Calculated properties

BiScSe3 (P21/m) by r2SCAN+rVV10 and r2SCAN -> mean longitudinal polar phonon 22 meV